First-principles data

Q: What does r2SCAN give for an In atom (bonded to 6 O; 3.48 Å from the defect) at an O vacancy holding one H (charge +1; as H on metal; the missing O was bonded to 3 In and 1 Ga; nearest metals In at 2.0 Å, In at 2.1 Å, Ga at 2.1 Å, In at 2.7 Å and Ga at 3.7 Å) in amorphous In-Ga mixed oxide with a molar In-to-Ga ratio of 3:1 (remark: not checked against measurements; a learned potential made the glass; without the cell's charged background, about 0.2 eV higher per unit of positive charge; with the core hole its sign may differ)?
A: The In 1s BE shift (initial state only) vs. mean In BE of the defect-free film is -0.19 eV and the ΔEB(In 1s, initial state) with respect to the same site in the defect-free cell is 0.02 eV.

Q: What does r2SCAN give for an In atom (neighbours O at 2.05, 2.11, 2.15 and 2.18 Å; H at 1.77 Å; nearest metal Zn at 3.18 Å; 1.77 Å from the defect) at interstitial H (charge -1; as H on metal; nearest metals In at 1.8 Å, In at 2.0 Å, Zn at 2.5 Å, Zn at 2.7 Å and In at 2.9 Å) in amorphous multicomponent oxide with In, Ga and Zn cations in a mole ratio of 5:1:3 (remark: not checked against measurements; a learned potential made the glass; usually not the lowest form at this charge; without the cell's charged background, about 0.2 eV higher per unit of positive charge; with the core hole its sign may differ)?
A: The In 1s BE shift (initial state only) vs. mean In BE of the defect-free film is -0.34 eV and the ΔEB(In 1s, initial state) with respect to the same site in the defect-free cell is -0.31 eV.